Calculated properties

crystal  symmetry  case  theory  remark  result  observed
tin platinum sulfide SnPtS4  -  two-dimensional (2D) nanosheet  r2SCAN  -  electron affinity (EA) 4.91 eV  -
zinc-blende gallium(III) antimonide  -  -  r2SCAN  -  mean atomic volume 28.8 Å³/atom  -
intermetallic Ti2Ta2Ru5Ni  #99  -3.6% strain along [100], no Poisson relaxation  PBEsol  -  magnetic moment 0.05 μ_B/atom  -
zinc silicon nitride (ZnSiN2)  #160  6 GPa  PBE+D3(BJ)  without LO-TO splitting  maximum zone-center phonon frequency (no LO-TO splitting) 1034 cm-1  -
thallium scandium fluoride TlScF4  #123  +3% strain along [001], no Poisson relaxation  PBEsol  -  mean nearest-neighbour distance 2.190 Å; minimum first-shell distance around Sc 1.995 Å; distance from scandium to the furthest atom in its first coordination sphere 1.998 Å  -
SnSi7C8  P3m1  +0.8% biaxial strain in the (0001) plane  PBE  -  strain energy 2.190 meV atom⁻¹; mean in-plane stress (negative in compression) 3.973 GPa  -
AlB5N6  #38  -  rev-vdW-DF2  -  lattice parameter a 6.607 Å; cell length b 2.593 Å; cell length c 13.76 Å; mass density 2.325 g/cm3; mean nearest-neighbour distance 1.476 Å; minimum first-shell distance around N 1.378 Å  -
Co3RuSi8  Cmmm  -  PBEsol  -  mean atomic volume 13.1 Å³/atom  -
scandium indium nitride Sc3InN4  #65  -  PET-MAD-S 1.6+D3(BJ) (machine-learned potential)  without LO-TO splitting  maximum zone-center phonon frequency (no LO-TO splitting) 628 cm-1  -
gallium mononitride (GaN)  #194  -  GW (G₀W₀@PBE)  -  calculated band gap 2.23 eV  GaN (hexagonal, P63mc): band gap 3.44 eV (298 K)
silver niobium chloride AgNbCl6  -  two-dimensional (2D) nanosheet  PBE  -  average electron effective mass 1.77 m₀  -
GeSb2S2Te2  #119  -  PBEsol  -  mean atomic volume 27.3 Å³/atom  -